Calculated properties

At the r2SCAN molecular dynamics level, the Al recoil in cubic Al1 As1 [F-43m] (bonded to 4 As, 144-atom cell at 0 K, kicked along [-1 -0.72 0.65], 11° from pointing at a bonded neighbour, on a line that passes 0.5 Å from the As atom 2.4 Å ahead, one trajectory after a recoil of 22.6 eV) shows a recoil atom displacement after 37.59 fs of 1.08 Å, a recoil atom displacement after 54.05 fs of 0.83 Å, a recoil atom displacement after 81.35 fs of 1.19 Å, a recoil atom displacement after 123.89 fs of 2.29 Å, a recoil atom displacement after 182.15 fs of 2.88 Å and a recoil atom displacement after 272.01 fs of 2.18 Å.
At the r2SCAN molecular dynamics level, the Sb recoil in cubic Al1 Sb1 [F-43m] (bonded to 4 Al, 144-atom cell at 0 K, kicked about 3° off [-1-1-1], 3° from pointing at a bonded neighbour, on a line that passes 0.1 Å from the Al atom 2.7 Å ahead, one trajectory after a recoil of 10.9 eV) shows a recoil atom displacement after 7.93 fs of 0.33 Å, a recoil atom displacement after 10.72 fs of 0.44 Å, a recoil atom displacement after 16.61 fs of 0.66 Å, a recoil atom displacement after 23.36 fs of 0.87 Å, a recoil atom displacement after 34.66 fs of 1.14 Å and a recoil atom displacement after 50.39 fs of 1.41 Å.